With r2SCAN+rVV10, we obtain for one H2O molecule in densified amorphous SiO2 (at one cell's lowest site, centred 2.74 Å from the nearest atom of the undisturbed glass, closest contact H to O 2.10 Å, at rest) (remark: the glass is a bond-switching model) a net charge of the molecule from Bader analysis of 0.00 e, a max. bond length (molecule) of 0.969 Å, a greatest distance moved by any atom of the glass of 0.13 Å and a ΔE_strain of the amorphous host of 0.07 eV.
Calculations on the initial uptake of bis(ethylcyclopentadienyl)ruthenium after the inhibitor 2,2,6,6-tetramethyl-3,5-heptanedione (enol) (100 Pa; a layer with a one-molecule gap in each cell wherever it stays) on clean Ru(0001) vs. SiOCH modelled as methylated a-SiO2 with 2.8 Si-CH3/nm² and 1.4 OH/nm² (P_prec = 10 Pa) with transition-state theory on rev-vdW-DF2//r2SCAN+rVV10 (no better than guessing on published processes) (remark: this method missed its lab check on sticking probabilities; first steps on ideal surfaces, not a film's selectivity; one patch of a glass that a learned potential made; the slab may have a lower form; this approach missed its lab check on selectivity; uptake on Ru(0001) is rough; uptake on SiOCH may be too high) yield a log10 uptake rate on Ru(0001) minus log10 uptake rate on SiOCH at 250 °C of 16.0 and a log10 uptake rate on Ru(0001) minus log10 uptake rate on SiOCH at 350 °C of 12.7.
Calculations on a C atom (in C6H16HfN2; bonded to 3 H and N; one of 2 alike) of the adsorbed product of the step O-H* + O-Hf(NEtMe)3* → (O)2Hf(NEtMe)2* + HNEtMe (earlier: Hf(NEtMe)4 binds at O-H and loses NEtMe as HNEtMe) on hydroxylated hexagonal La2O3(0001) with a surface OH concentration of 10.0 × 10¹⁴ cm⁻² (θ = 0.83 nm⁻²) with r2SCAN on r2SCAN+rVV10 geometries (remark: one of several forms of this termination; the surface is metastable, as it has a lower form; the product may have lower forms) yield a Q_Bader of C (ground state) of 0.34 e and a peak-to-peak variation of the initial-state carbon 1s shift among like atoms of 0.25 eV.
Calculations on aluminium (space group Fm-3m, cubic) (pulled along [111] under a steady isostatic pressure of 8 GPa, otherwise free to deform, stress and strain zeroed after pressurization) with RPBE (remark: past the first instability in r2SCAN) yield a tensile stress (true) at 20% extension of 15.8 GPa, a tensile stress (true) at 22.5% extension of 16.5 GPa, a tensile stress (true) at 25% extension of 17.1 GPa, a tensile stress (true) at 27.5% extension of 17.5 GPa, a tensile stress (true) at 30% extension of 17.8 GPa and a tensile stress (true) at 32.5% extension of 17.9 GPa.